DFT results

Pb on B's site in Al7BN8 [Cm] (an ordered alloy, with the pure elements as reservoirs) was studied in HSE (remark: not checked against measurements), where its midgap formation energy equals 3.47 eV, its equilibrium charge state for a mid-gap Fermi level equals 1 e, its energy of formation for net charge +1 with the electron chemical potential at the VBM equals 0.95 eV, its energy of formation for net charge 0 with the electron chemical potential at the VBM equals 3.75 eV and its energy of formation for net charge -1 with the electron chemical potential at the VBM equals 6.58 eV.
Within r²SCAN with HSE06 band edges, Fe(Ga) in cubic AlGa₃P₄ [No. 215] (chemically ordered alloy, elemental reservoirs (Δμi = 0 for all species)) (remark: not checked against measurements) is found to have a midgap formation energy of 1.55 eV and an equilibrium charge state for a mid-gap Fermi level of -1 e.
Within HSE, interstitial Mn in GaAl3P4 [P-43m] (an ordered alloy, with the pure elements as reservoirs) (remark: a lower state may be missing; a hybrid suits this metal reservoir poorly; not checked against measurements) is found to have a midgap formation energy of 0.90 eV, an equilibrium charge state for a mid-gap Fermi level of 2 e, an energy of formation for net charge +2 with the electron chemical potential at the VBM of -1.41 eV, an energy of formation for net charge +1 with the electron chemical potential at the VBM of 0.03 eV and an energy of formation for net charge 0 with the electron chemical potential at the VBM of 2.08 eV.
Interstitial Pd in HfZrO4 [P21] (an ordered alloy, with the pure elements as reservoirs) was studied in r²SCAN with HSE06 band edges (remark: a lower state may be missing; not checked against measurements), where its midgap formation energy equals 5.28 eV and its equilibrium charge state for a mid-gap Fermi level equals 0.00 e.
Within rev-vdW-DF2 with HSE06 band edges, Ru on Si's site in HfSiO4 [I41/amd] (with the pure elements as reservoirs) (remark: not checked against measurements) is found to have a midgap formation energy of 8.92 eV and an equilibrium charge state for a mid-gap Fermi level of 0.00 e.
Mgᵢ in cubic Al₄Sb₃As [No. 215] (chemically ordered alloy, elemental reservoirs (Δμi = 0 for all species)) was studied in rev-vdW-DF2 with HSE06 band edges (remark: a lower state may be missing; not checked against measurements), where its midgap formation energy equals 0.74 eV and its equilibrium charge state for a mid-gap Fermi level equals 2 e.
Within r²SCAN+rVV10 with HSE06 band edges, Cd(Sb) in monoclinic BiSbTe₃ [No. 10] (chemically ordered alloy, elemental reservoirs (Δμi = 0 for all species)) (remark: an unsure finite-size correction; not checked against measurements) is found to have a midgap formation energy of -0.58 eV and an equilibrium charge state for a mid-gap Fermi level of -1 e.
Within rev-vdW-DF2 with HSE06 band edges, Pt(Nb) in zeta-Nb₂O₅ (each chemical potential set to the energy per atom of the pure element) (remark: not checked against measurements) is found to have a midgap formation energy of 8.68 eV and an equilibrium charge state for a mid-gap Fermi level of -1 e.
Naᵢ in α-NbO₂ (each chemical potential set to the energy per atom of the pure element) was studied in r²SCAN with HSE06 band edges (remark: a lower state may be missing; not checked against measurements), where its midgap formation energy equals 1.06 eV and its equilibrium charge state for a mid-gap Fermi level equals 1 e.
Within HSE, Pb(As) in monoclinic As₂Se₃ [No. 14] (Wyckoff site 4e with 3 Se neighbors at an average distance of 2.43 Å, chemical potentials set to those of the pure elements) (remark: not checked against measurements) is found to have a midgap formation energy of -0.24 eV, an equilibrium charge state for a mid-gap Fermi level of -1 e, an energy of formation for net charge +1 with the electron chemical potential at the VBM of -0.33 eV and an energy of formation for net charge -1 with the electron chemical potential at the VBM of 0.78 eV.
Pd(Al) in cubic Al₃InP₄ [No. 215] (chemically ordered alloy, elemental reservoirs (Δμi = 0 for all species)) was studied in r²SCAN with HSE06 band edges (remark: not checked against measurements), where its midgap formation energy equals 2.68 eV and its equilibrium charge state for a mid-gap Fermi level equals -1 e.